First-principles data

Q: What does DFT-r2SCAN give for CaSn4Se3S2 (Cm)?
A: The formation energy per atom is -0.79 eV per atom.

Task: estimate the DFT-PBEsol result for Cs2SF4Cl2 (I4/m, no. 87).
Answer: formation energy per atom -1.83 eV per atom

Task: estimate the DFT-PBEsol result for Cu2ZrS3 (C2/m, no. 12).
Answer: formation energy per atom -0.93 eV per atom

Q: What does DFT (LDA) give for Al5PAs4 (Imm2) (remark: doubtful: it includes the strain energy of another functional's geometry)?
A: The formation energy per atom is -0.49 eV per atom.

Task: estimate the DFT-HSE06 result for LaYAl2In2 (P-3m1, no. 164) (remark: doubtful: it includes the strain energy of another functional's geometry).
Answer: formation energy per atom -0.57 eV per atom

Task: estimate the r2SCAN+rVV10 result for Sr2CuO2Cl (R-3m, no. 166).
Answer: formation energy per atom -2.42 eV per atom

Task: estimate the PET-MAD-S 1.6 (machine-learned potential) result for LaHS2 (P21/m).
Answer: formation energy per atom -1.67 eV per atom

Task: estimate the MACE-MPA-0 (machine-learned potential) result for SrRuP (P4/nmm, no. 129).
Answer: formation energy per atom -0.87 eV per atom

Q: What does mBEEF give for Cs4AuIBrCl (P2/m, no. 10)?
A: The formation energy per atom is -1.67 eV per atom.

Q: What does DFT-HSE06 give for NaCuMgSnSe4 (I-4, no. 82)?
A: The formation energy per atom is -0.79 eV per atom.

Q: What does PET-OMat-S (machine-learned potential) give for ordered In0.8Al0.2P0.2As0.8 (R3m, no. 160)?
A: The formation energy per atom is -0.26 eV per atom.

Task: estimate the DFT-r2SCAN result for ordered In0.6Al0.4N (R3m, no. 160).
Answer: formation energy per atom -0.57 eV per atom

Q: What does r2SCAN+D4 give for Sr2CdI6 (P-31m)?
A: The formation energy per atom is -1.75 eV per atom.

Q: What does MACE-MPA-0 (machine-learned potential) give for SrCdSn (P63mc, no. 186)?
A: The formation energy per atom is -0.54 eV per atom.

Q: What does MACE-MPA-0 (machine-learned potential) give for HfTiSi (P4/nmm, no. 129)?
A: The formation energy per atom is -0.76 eV per atom.

Q: What does PET-OMAD-S (machine-learned potential) give for ordered In0.4Al0.6P0.6As0.4 (R3m, no. 160)?
A: The formation energy per atom is -0.36 eV per atom.